DFT results

Q: What does scalar-relativistic LDA give for a two-atom system of uncharged Ti and Tc in free space (lowest electronic state found, relative to the separate atoms) (remark: not checked against measurements)?
A: The interatomic potential at 0.6 Å is 903.7 eV, the interatomic potential at 0.7 Å is 517.0 eV, the interatomic potential at 0.8 Å is 289.1 eV, the interatomic potential at 0.9 Å is 163.4 eV, the interatomic potential at 1 Å is 92.83 eV and the interatomic potential at 1.1 Å is 51.50 eV.

Q: What does rev-vdW-DF2 give for Sc(cyclo[C(CH2)CHCHCHCH]) adsorbed on Al/Sc-terminated Al3Sc(111)?
A: The longest intra-adsorbate C-C bond length is 1.49 Å.

Task: estimate the transition-state theory on ωB97M-V//r²SCAN+rVV10 result for the reaction [C2H3O2]* + Mo(cht)(CO)3 → [C2H3O2]Mo(cht)(CO)2* + CO (Mo(cht)(CO)3 = tricarbonyl(cycloheptatriene)molybdenum) at a full inhibitor layer of acetic acid (bound by AcOH + OH* → C2H3O2* + H2O; 3.4 per nm²) on OH-terminated amorphous SiO2 (4.1 OH nm⁻²) (1.45 nm² cell, gas at 10 Pa) (remark: not checked against measurements; an unconfirmed saddle; one patch of a glass that a learned potential made; the slab has a lower form; with estimated vibrations).
Answer: Arrhenius activation energy of the reaction from the adsorbed state at 250 °C 1.52 eV, log10 k_fwd (k_fwd in s⁻¹, adsorbed reactant) at 250 °C -1.5, log10 of the backward rate constant (s⁻¹) at 250 °C 6.2 and log10 of the reaction probability per surface collision at 250 °C -12.7

Task: estimate the RPBE//r²SCAN+rVV10 result for the reaction O-H* + MoO2Cl2 → O-MoOCl2(OH)* on TiN(111) capped by 1 ML O in the next-layer N positions, with one in three O bearing H (0.93 nm² cell) (remark: r2SCAN+rVV10 missed its lab check on barriers).
Answer: TS energy relative to separated reactants 0.10 eV